Formula, Symmetry, System, Method, Remark, Result, lab value
triclinic Ca7Mg5O24Te4, P1, -, "r2SCAN, for one domain at 0 K", -, absolute c-axis piezoelectric strain coefficient d_33 0.2 pC/N, -
trigonal Ag6O, P-3m1, -, r2SCAN+rVV10, -, mass density 10.09 g/cm³; ΔE vs. competing phases 75 meV per atom; cohesive energy 3.13 eV per atom; density of states at the Fermi energy 0.37 per eV per atom, -
orthorhombic Se3SnSr2, Pnma, -, "at 0 K, the Pockels tensor", -, largest clamped electro-optic coefficient 0.00 pm/V; maximum clamped EO figure of merit n³r/ε_r (ε_r in the field direction) 0.00 pm/V; n³r^S in the optimum orientation 0.0 pm/V, -
tetragonal CuFPbSe, P4/nmm, -, r2SCAN+rVV10, -, volume per atom 18.1 Å³ per atom, -
ScAlC, Cmcm, -, linear response in PBEsol, -, electron-phonon coupling constant λ 0.14, -
trigonal BaCaCu2Si2, P-3m1, -, DFT (r2SCAN), -, volume per atom 22.5 Å³ per atom, -
orthorhombic CaCs3F5, Immm, -, DFT (r2SCAN), -, static ε_r 10.2, -
orthorhombic AsBr2Sc3Se2, Immm, -, DFT (r2SCAN), -, m_e* 0.68 m0, -
monoclinic As4CrOs, P2/m, -, DFT (r2SCAN), -, magnetic moment 0.00 μB/atom, -
Lu3Cu4Si4, Immm, -, r2SCAN+rVV10, -, magnetic moment 0.00 μB/atom, -
hexagonal F10NaSb3, P63, -, rev-vdW-DF2, -, magnetic moment 0.00 μB/atom, -
SnI2, Pmma, -, "r2SCAN, averaged at 300 K", -, average effective mass of holes 1.14 m0, -
TaTc, Pm-3m, -, anisotropic Eliashberg theory in PBEsol, -, superconducting transition temperature from anisotropic Eliashberg theory 0.0 K, -
trigonal O3PoRb2, P-3, temperature: 300, Boltzmann equation in r2SCAN, -, "mean ratio of phonon line width to phonon frequency at 300 K (DFT-BTE, r2SCAN) 9.9 %", -
rhombohedral KLaO2, R-3m, -, "a calculation of effective masses (r2SCAN on HSE06's structure, without spin-orbit coupling)", -, hole effective mass in the lightest direction 2.30 m0; highest hole effective mass in any crystal direction 8.73 m0; energy separation to the next band at the valence band maximum 0.02 eV; minimum interband spacing to the next-higher band over near-edge electron states 1.43 eV; smallest energy separation to the next band among states near the valence band maximum 0.00 eV, -
monoclinic Co2LiO4, P2/m, element: Li, "harmonic phonons (r2SCAN+U, with PBEsol+U's Born charges)", -, "r2SCAN+U frequency of the lowest zone-center optical mode (imaginary reported as negative) 155 cm⁻¹; ω_max(Γ) (r2SCAN+U, no LO-TO splitting) 639 cm⁻¹; minimum phonon frequency over cell-doubling q-points calculated with r2SCAN+U (negative values indicate imaginary modes) 48 cm⁻¹; lowest phonon frequency ω_min in r2SCAN+U (negative if imaginary, otherwise set to 0) 0 cm⁻¹; phonon ω_max (r2SCAN+U) 703 cm⁻¹; mean phonon wavenumber at the r²SCAN+U level 433 cm⁻¹", -
hexagonal Cs2Mo3O12Te, P63, -, DFT (r2SCAN), -, mass density 4.94 g/cm³; ΔE vs. competing phases -12 meV per atom; cohesive energy 5.07 eV per atom, -
tetragonal C4N4PdZn, I-4m2, -, DFT (r2SCAN), without LO-TO splitting, highest-frequency Γ mode without LO–TO splitting 2276 cm⁻¹, -
orthorhombic ZrTiO4 (zirconium titanate), P21212, -, DFT (r2SCAN), -, ΔH_f -3.48 eV per atom, ZrTiO4 (Pbcn): formation enthalpy -2024.1 kJ/mol (298 K)
orthorhombic BaCrTe2, Cmcm, -, r2SCAN+rVV10, -, calculated min. direct gap 1.10 eV, -
rock-salt scandium monocarbide, Fm-3m, -, DFT (r2SCAN), -, magnetic moment 0.00 μB/atom, -
rhombohedral B5O24P5Pb4, R3, -, DFT (r2SCAN), without LO-TO splitting, highest-frequency Γ mode without LO–TO splitting 1309 cm⁻¹, -
hexagonal BBeTa, P-6m2, -, DFT (r2SCAN), -, "electrical resistivity due to phonon scattering at 300 K in the direction of highest conductivity, calculated with r²SCAN 13.49 micro-ohm cm; ratio of the largest to the smallest principal resistivity calculated with r2SCAN 1.21; electrical resistivity due to phonon scattering at 77 K, calculated with Ziman's formula and the r2SCAN functional 1.63 micro-ohm cm; temperature coefficient of the phonon-limited resistivity at 300 K in r2SCAN 0.468 % per K; r2SCAN Drude scattering time τ at 300 K 111.6 fs; unscreened plasma frequency ω_p from the r²SCAN functional 1.70 eV", -
PdSn, Pm-3m, "wavelength: 633, thickness: 10", "PBE, for the best-conducting or the mean polarisation", -, lowest plasmon resonance energy (max-conductivity or avg. polarization) 10.57 eV, -